formula, space group, case, method, remark, result
RbNaZn2Sb2, "P-3m1, trigonal", -, PET-OMat-S (machine-learned potential), -, shear modulus (Hill average) 17.82 GPa; Young's modulus (Hill average) 42.84 GPa; elastic constant C11 80.79 GPa; elastic constant C12 20.23 GPa; elastic constant C13 5.52 GPa; elastic constant C33 26.97 GPa
ScCuMnGe2, I-4m2, on the lattice of YCuMnGe2, r²SCAN, -, lowest optical phonon at the zone centre (negative if imaginary) 75.35 cm⁻¹
BaCa2P2, P-3m1, +3% uniaxial strain along [11-20], r2SCANh, -, volume 31 Å³/atom
Bi2Te3-type In2Te3, -, -, r2SCAN+D3(BJ), -, density of states within about 0.2 eV of the Fermi level 0.231 states/eV per atom
CuAuSn, "F-43m, cubic", -, HSE, without LO-TO splitting, highest zone-center phonon 153 cm-1
Hg5S2Se2Te, "I-4m2, tetragonal", -, r²SCAN, -, density 7.693 g/cm³; mean distance to the nearest neighbour 2.647 Å; lattice constant a 4.380 Å; lattice constant c 30.43 Å; mean distance from the Hg site to its 4 nearest neighbours 2.669 Å
Hf3Ru2Co, "P4/mmm, tetragonal", -, r2SCAN+rVV10, -, formation energy -0.7 eV/atom
ScZn3InO6, "R3m, rhombohedral", -, r²SCAN, -, hole mass (harmonic mean over directions) 1.133 m_e
CeAu2Al, "Fm-3m, cubic", on the lattice of CeAu2In, TASK, doubtful, mean Fermi velocity 3.737 10⁵ m/s
V3W5, "Im-3m, cubic", -, HSE, -, calculated band gap 0.0 eV
Sr2WMoO8, "I-4, tetragonal", -, GGA-PBEsol, -, elastic Debye temperature 332.6 K
W2CoIr3, "R-3m, rhombohedral", -, HSE, not the ground state, magnetic moment 0.3 μB/atom
CaRu2GeAs, "I4mm, tetragonal", "+1% biaxial strain in the (100) plane, other dimensions held", r2SCAN+SOC, -, calculated band gap 0.0 eV
InSi2, "R-3m, rhombohedral", on the lattice of InGa2, GGA-PBEsol, -, "resistivity times mean free path, ρλ (in the basal plane) 11.30 10⁻¹⁶ Ω m²; resistivity times mean free path, ρλ (along c) 9.330 10⁻¹⁶ Ω m²"
CrN, "I4/mmm, tetragonal", -, HSE03, -, magnetic moment 0.0 μB/atom
InGa2Al3P6, "P-4m2, tetragonal", -, GGA-PBEsol, -, formation energy -0.4 eV/atom